First-principles data

Pd7B3 [P63mc] | DFT-r2SCAN | colour CIELAB (b*): 5
CeCdSn2 [P4/mmm] | DFT-r2SCAN | colour CIELAB (a*): -2
Hf5NiSn3 [P63/mcm] | DFT-r2SCAN | colour CIELAB (a*): -2
La4As3 [I-43d] | r2SCAN+rVV10 | colour CIELAB (a*): 7 | colour CIELAB (b*): -5 | colour CIELAB (C*): 9
Ti3SnH [Pm-3m] | DFT-r2SCAN | colour CIELAB (a*): -4
CrNi7 [P4/mmm] | DFT-r2SCAN | colour CIELAB (a*): 0.00 | colour CIELAB (C*): 0.00
Bi2Ir2O7 [Fd-3m] | DFT-r2SCAN | colour CIELAB (a*): -1
TmPdIn [P-62m] | DFT-r2SCAN | colour CIELAB (a*): 1
Co2GaAl [P4/mmm] | DFT-r2SCAN | colour CIELAB (a*): 2 | colour CIELAB (b*): 4 | colour CIELAB (C*): 4
CaNi5P2 [Immm] | DFT-r2SCAN | colour CIELAB (C*): 4
Nb7Ru6B8 [P6/m] | DFT-r2SCAN | colour CIELAB (C*): 3
SrPt3P [P4/nmm] | DFT-r2SCAN | colour CIELAB (b*): 3
Er2Au2In [P4/mbm] | DFT-r2SCAN | colour CIELAB (b*): 8
Ru3Si [P4/mmm] | DFT-r2SCAN | colour CIELAB (C*): 8
Co5B2P [I4/mcm] | DFT-r2SCAN | colour CIELAB (C*): 6
Fe4Pt [I4/m] | DFT-r2SCAN | colour CIELAB (a*): 1 | colour CIELAB (C*): 7